Calculated properties

crystal & space group & case & functional & remark & result \\
\hline
W$_{4}$S$_{6}$TeSe & P1 & - & GLLB-SC & - & harmonic average of the effective mass of holes over crystal directions 0.827 m_e \\
InCdLiTe$_{2}$Se & P1 & P1-ordered, unlike-pair fraction 56% & r2SCAN meta-GGA & doubtful & harmonic average of the effective mass of holes over crystal directions 0.390 m_e \\
CaRb$_{2}$Se$_{2}$O$_{8}$ & R$\bar{3}$m & (0001)-plane biaxial strain: -2.25%, cell clamped out of plane & HSE06 hybrid DFT & doubtful & harmonic average of the effective mass of holes over crystal directions 4.943 m_e \\
barium lead hafnium oxide BaPbHf$_{2}$O$_{6}$ & Pmm2 & under +2.25% shear between [001] and [010] & vdW-DF-cx & doubtful & harmonic average of the effective mass of holes over crystal directions 1.551 m_e \\
magnesium mercury beryllium sulfide MgHg$_{2}$Be$_{2}$S$_{5}$ & I$\bar{4}$m2 & - & DFT (PBEsol) & - & harmonic average of the effective mass of holes over crystal directions 0.418 m_e; polycrystalline shear modulus in the Voigt-Reuss-Hill approximation 24.45 GPa; Young's modulus E in the Hill approximation 65.89 GPa; elastic stiffness c11 109.7 GPa; elastic stiffness c12 37.69 GPa \\
niobium rhodium thallium antimonide Nb$_{2}$Rh$_{2}$TlSb & I$\bar{4}$2d & - & DFT-LDA & - & harmonic average of the effective mass of holes over crystal directions 0.236 m_e \\
GaB$_{2}$NP$_{2}$ & P3m1 & using the GaB$_{2}$NAs$_{2}$ cell parameters & DFT (PBEsol) & - & harmonic average of the effective mass of holes over crystal directions 0.347 m_e; polycrystalline shear modulus in the Voigt-Reuss-Hill approximation 112.1 GPa; Young's modulus E in the Hill approximation 246.3 GPa; elastic stiffness c11 267.2 GPa; elastic stiffness c12 22.49 GPa \\
barium nickel fluoride BaNiF$_{6}$ & R$\bar{3}$m & +3% isotropic strain within the (0001) plane & r2SCAN meta-GGA & doubtful & harmonic average of the effective mass of holes over crystal directions 5.407 m_e \\
tin zirconium bromide SnZrBr$_{6}$ & C2/m & - & SCAN & doubtful & harmonic average of the effective mass of holes over crystal directions 0.431 m_e \\
strontium niobium nitride Sr$_{3}$NbN$_{3}$ & Cmcm & - & vdW-DF-cx & doubtful & harmonic average of the effective mass of holes over crystal directions 1.336 m_e \\
cesium magnesium cadmium arsenide CsMg$_{2}$Cd$_{2}$As$_{3}$ & P4mm & - & r2SCAN meta-GGA & - & harmonic average of the effective mass of holes over crystal directions 0.429 m_e; polycrystalline shear modulus in the Voigt-Reuss-Hill approximation 18.41 GPa; Young's modulus E in the Hill approximation 45.91 GPa; relative total energy (P$\bar{4}$m2 phase taken as zero) 5.82 meV per atom; Poisson's ratio (Hill) 0.247 \\
MgB$_{2}$GeO$_{6}$ & R$\bar{3}$ & under +3% shear between [1$\bar{1}$00] and [0001] & r2SCAN meta-GGA & - & harmonic average of the effective mass of holes over crystal directions 1.513 m_e; energy difference ΔE with respect to the unstrained lattice 1.888 meV per atom; shearing stress (τ) 2.332 GPa \\
indium aluminum arsenide InAlAs$_{2}$ & P3m1 & - & SCAN & - & harmonic average of the effective mass of holes over crystal directions 0.170 m_e \\
MgAl2O4 spinel & Fd-3m & -1.5% biaxial strain in the (110) plane & HSE06 hybrid DFT & doubtful: two programs disagree under PBEsol & harmonic average of the effective mass of holes over crystal directions 1.791 m_e \\
C$_{2}$HCl$_{5}$ & Pnma & at 1.5 GPa & r2SCAN+D4 & - & harmonic average of the effective mass of holes over crystal directions 2.771 m_e \\
barium lutetium sulfide Ba$_{2}$Lu$_{2}$S$_{5}$ & Ima2 & - & r2SCAN meta-GGA & - & harmonic average of the effective mass of holes over crystal directions 0.518 m_e \\